Simulation summary

formula  system  functional  remark  result
amorphous InGaZnO4 (cooled at 270 K/ps)  O atom (bonded to 1 In and 2 Ga at 1.81 to 2.15 Å), defect-free, quenched sample 6  LAK on r2SCAN geometries  such values missed their lab check; a learned potential made the glass  NQCC C_Q for ¹⁷O -4.19 MHz
amorphous ternary oxide containing indium and zinc in a mole ratio of 2 to 1  O atom (bonded to 3 In and 1 Zn at 2.03 to 2.24 Å), defect-free, melt-quenched sample 2  HSE06 on r2SCAN geometries  such values missed their lab check; a learned potential made the glass  NQCC C_Q for ¹⁷O -1.95 MHz
amorphous In-Ga-Zn-O (In:Ga:Zn = 2:1:1)  O atom (bonded to 3 In and 1 Zn at 1.98 to 2.31 Å), defect-free, melt-quenched sample 7  HSE06 on r2SCAN geometries  such values missed their lab check; a learned potential made the glass  NQCC C_Q for ¹⁷O -2.38 MHz
amorphous In-Ga-Zn-O (In:Ga:Zn = 4:2:3)  O atom (bonded to 2 In and 2 Zn; 3.20 Å from the defect) at interstitial H (charge +1; as a hydroxyl; nearest metals Ga at 2.4 Å, Zn at 2.5 Å, In at 2.5 Å, Zn at 2.7 Å and In at 2.7 Å)  HSE06 on r2SCAN geometries  such values missed their lab check; a learned potential made the glass  NQCC C_Q for ¹⁷O 2.47 MHz
amorphous ternary oxide containing indium and zinc in a mole ratio of 5 to 1  O atom (bonded to 4 In; 3.93 Å from the defect) at interstitial H (charge -1; as H on metal; nearest metals In at 1.9 Å, In at 2.0 Å, In at 2.7 Å, In at 2.9 Å and In at 3.4 Å)  r²SCAN  such values missed their lab check; a learned potential made the glass; usually not the lowest form at this charge; includes a lasting rearrangement of the glass  NQCC C_Q for ¹⁷O -3.34 MHz; η (EFG) 0.36
amorphous In-Ga-Zn-O (In:Ga:Zn = 1:1:2)  O atom (bonded to 1 In, 1 Ga and 1 Zn; 3.00 Å from the defect) at an O vacancy holding one H (charge +1; as H on metal; the missing O was bonded to 2 Ga and 1 Zn; nearest metals Ga at 1.7 Å, Ga at 1.9 Å, Zn at 2.0 Å, In at 3.2 Å and Zn at 3.4 Å)  LAK on r2SCAN geometries  such values missed their lab check; a learned potential made the glass  NQCC C_Q for ¹⁷O 4.84 MHz
amorphous In-Ga-Zn-O (In:Ga:Zn = 2:2:1)  O atom (bonded to 1 In and 2 Ga; 3.44 Å from the defect) at interstitial H (charge -1; as a hydroxyl; nearest metals In at 2.6 Å, In at 2.8 Å, In at 2.9 Å, Ga at 3.0 Å and In at 3.1 Å)  r²SCAN  such values missed their lab check; a learned potential made the glass; the structure isn't a minimum in HSE06; metals trap two of the electrons, and in HSE06 such forms are almost never as stable as charge +1; includes a lasting rearrangement of the glass  NQCC C_Q for ¹⁷O 5.58 MHz; η (EFG) 0.13
amorphous ternary oxide containing gallium and zinc in a mole ratio of 1 to 1  O atom (bonded to 1 Ga and 2 Zn at 1.84 to 2.03 Å), defect-free, melt-quenched sample 1  HSE06 on r2SCAN geometries  such values missed their lab check; a learned potential made the glass  NQCC C_Q for ¹⁷O 3.87 MHz
amorphous ternary oxide containing indium and gallium in a mole ratio of 1 to 5  O atom (bonded to 1 In and 2 Ga; 2.04 Å from the defect) at interstitial H (charge +1; as a hydroxyl; nearest metals In at 2.4 Å, Ga at 2.5 Å, In at 2.6 Å, Ga at 3.0 Å and Ga at 3.4 Å)  LAK on r2SCAN geometries  such values missed their lab check; a learned potential made the glass  NQCC C_Q for ¹⁷O -4.05 MHz
non-crystalline Ga2O3  O atom (bonded to 3 Ga; 1.69 Å from the defect) at interstitial H (charge +1; as a hydroxyl; nearest metals Ga at 2.4 Å, Ga at 2.5 Å, Ga at 2.6 Å, Ga at 2.7 Å and Ga at 3.2 Å)  r²SCAN  such values missed their lab check; a learned potential made the glass  NQCC C_Q for ¹⁷O 4.73 MHz; η (EFG) 0.61
amorphous In-Ga-Zn oxide (In:Ga:Zn = 1:3:2)  O atom (bonded to 2 In and 2 Ga; 3.96 Å from the defect) at an O vacancy (charge 0; the missing O was bonded to 2 Ga and 1 Zn; nearest metals Ga at 1.5 Å, Ga at 1.8 Å, Zn at 2.7 Å, Ga at 3.4 Å and Zn at 3.5 Å)  HSE06 on r2SCAN geometries  such values missed their lab check; a learned potential made the glass  NQCC C_Q for ¹⁷O 2.59 MHz
amorphous In-Ga-Zn-O (In:Ga:Zn = 1:2:1)  O atom (bonded to 1 In, 1 Ga and 2 Zn; 2.56 Å from the defect) at an O vacancy (charge +2; the missing O was bonded to 1 In, 2 Ga and 1 Zn; nearest metals Ga at 2.4 Å, Zn at 2.5 Å, In at 2.5 Å, Ga at 2.8 Å and Ga at 3.6 Å)  r²SCAN  such values missed their lab check; a learned potential made the glass  NQCC C_Q for ¹⁷O 2.50 MHz; η (EFG) 0.65